Simulation summary

Within DD-PBE0 on HSE06 geometries, a Mn atom occupying an Al lattice site in wurtzite aluminum nitride (P6_3mc, No. 186) (charge 0, spin 2, about C3v symmetry, nucleus: Al with 4 N at 1.88 to 1.91 Å, 3.09 Å from the atom with the most spin, mean of 3 alike) is found to have a ²⁷Al quadrupolar coupling constant of -2.59 MHz and an integrated spin magnetization in the atom's Voronoi volume of 0.007 electrons.
Co on Al's site in alpha-Al2O3 (R-3c) (charge -1, spin 3/2, about C3 symmetry, nucleus: Al with 6 O at 1.81 to 1.98 Å, 3.57 Å from the atom with the most spin, mean of 3 alike) was studied in PBEsol on HSE06 geometries, where its ²⁷Al quadrupolar coupling constant equals -3.66 MHz and its integrated spin magnetization in the atom's Voronoi volume equals 0.002 electrons.
The Nb-Al pair (Nb_Sn–Al_Sn) in tetragonal rutile tin dioxide (charge +1, spin 1/2, about Cs symmetry, nucleus: Al with 6 O at 1.90 to 2.17 Å, part of the defect, 2.03 Å from the atom with the most spin) was studied in HSE06, where its ²⁷Al quadrupolar coupling constant equals 5.72 MHz, its η equals 0.60, its integrated spin magnetization in the atom's Voronoi volume equals -0.009 electrons, its net s-electron spin within the atom's projector augmented-wave sphere equals -0.002 electrons, its p-orbital spin population in the atom's PAW sphere equals -0.004 electrons and its d-orbital spin population in the atom's PAW sphere equals -0.002 electrons.